{"compound": "monoclinic zirconium(IV) oxide", "space_group": "P2_1/c", "system": "substitutional Ir on the Zr site, charge -2, spin 1/2, about C1 symmetry, nucleus: Zr with 7 O at 2.06 to 2.29 Å and 1 Ir at 2.83 Å, 2.83 Å from the atom with the most spin", "method": "DD-PBE0 on HSE06 geometries", "remark": "hardly checked against measurements for such a metal; this charge is never the stable one; the isotropic part lacks core polarization", "anisotropic component (A∥ − A_iso)/2 of the ⁹¹Zr hyperfine tensor [MHz]": 0.47}
{"compound": "anatase TiO2", "space_group": "I41/amd", "system": "Fe on Ti's site, net spin 4 μB at charge +2 and 3 μB at charge +1", "method": "DD-r2SCAN", "remark": "the same atoms are lower as another defect; the spin is unsure; the carrier changes its orbital on the way; from an extrapolated curve; such barriers missed their lab check, and real ones can be far lower", "classical activation energy for electron capture at charge +2, from the CC diagram [eV]": 0.72}
{"compound": "F-terminated m-HfO2(-111) (18.3 F nm⁻²)", "system": "ligand transfer F* + HBr → Br* + HF, which hands Br to a top Hf atom (originally bonded to 5 F and 3 O), cell area 1.31 nm²", "method": "ωB97M-V//r2SCAN+rVV10", "remark": "r2SCAN+rVV10 missed its lab check on barriers; a higher saddle may lie on the way; a lower path may exist; a surface atom is also pulled from its site; other bonds change too; the product has a lower form; the saddle covers only part of the step; the starting site has a lower form; the surface is metastable, as it has a lower form", "Ea,overall (largest rise from any state to a later one, incl. desorption) [eV]": 1.52}
{"compound": "AlH3F(ads) → AlH2F(ads) + H(ads) on Al-terminated D023-ZrAl3(110)", "method": "harmonic transition-state theory on RPBE//rev-vdW-DF2", "remark": "the saddle is mainly another motion than the bond's breaking", "log10 of the forward rate constant in s⁻¹ at 200 °C": 12.8, "log10 of the forward rate constant in s⁻¹ at 300 °C": 12.8, "log10 of the forward rate constant in s⁻¹ at 400 °C": 12.8, "log10 of the backward rate constant in site⁻¹ s⁻¹ at 300 °C and unit coverages": 9.4}
{"compound": "the reaction SiH2I2* → SiHI2* + H* on Ni-terminated δ-Ni2Si(100) (axes b < a < c) precovered with 2.9 PF3 per nm²", "system": "1.05 nm² cell", "method": "r2SCAN+rVV10//rev-vdW-DF2", "remark": "not checked against measurements; the layer rearranges into a higher form than its reference, and a lower one may exist; a pose with a barely broken bond is lower; an adsorbate has partly split; an adsorbed state may be short-lived; it may split as it lands", "ΔE_rxn (species adsorbed separately) [eV]": -0.30}
{"compound": "threefold-coordinated Si atom with one dangling bond and three Si neighbours, near the interface between HfO2 and Si(001)", "system": "0.7 Å into the Si from interface 2, the lower (001) face of Si against HfO2, total charge 0, reaction: Si-H + H′2 → Si-H′ + HH′", "method": "HSE06 hybrid DFT", "remark": "one path at one site in one model; this method missed its lab check", "ΔE‡ (forward) [eV]": 1.74, "Ea,rev [eV]": 1.42, "energy of reaction (final minus initial state) [eV]": 0.32}
{"compound": "F-43m phase of BAs with Ge-for-As substitution at 6.25% of the As positions (doping level 2.3×10²¹ cm⁻³)", "system": "periodic neutral impurities, r2SCAN lattice of the undoped host, spin-orbit coupling neglected", "method": "TASK on r2SCAN geometries", "remark": "not checked against measurements; the Fermi level is uncertain", "EV − EF [eV]": 0.625, "depth of the Fermi level below the CBM [eV]": 2.097}
{"compound": "bare AlN(10-10)", "system": "ordered monolayer of the phosphonic acid C18H39O3P (R-PO(OH)2 → RPO3H* + H*, R = octadecyl, H* on a surface anion), 4.32 molecules per nm², 2 per cell", "method": "rev-vdW-DF2", "remark": "protons moved, so the layer isn't quite the equation's product; the molecules pull a cation off the surface, and may etch it", "tail gauche bond count [per cell]": 0, "average number of bonds formed with the substrate [per molecule]": 3, "average O–Al bond length (molecule–surface) [Å]": 1.83}